Computed values

Compound  Case  Theory  Remark  Vibrational frequency of F in the fixed host (lowest of three modes) [cm⁻¹]  Vibrational frequency of F in the fixed host (middle of three modes) [cm⁻¹]  Vibrational frequency of F in the fixed host (highest of three modes) [cm⁻¹]
single F atom inserted into amorphous Ru37Ta37N26  in one cell, at the most stable site, with nearby atoms Ta 2.21, Ta 2.22, N 2.53, Ta 2.55 Å away  DFT-r2SCAN  a learned potential made the glass  238  279  344
atomic F on the W(100) surface  1.2 F atoms/nm², most stable site  rev-vdW-DF2  -  80  92  560
subsurface interstitial F under the Cu(110) surface  1.8 F atoms/nm², most stable site 2.15 to 4.3 Å deep  rev-vdW-DF2  a whole plane shifted sideways, so it may depend on the slab's size; metastable, as a structure with a displaced host atom lies lower  182  192  243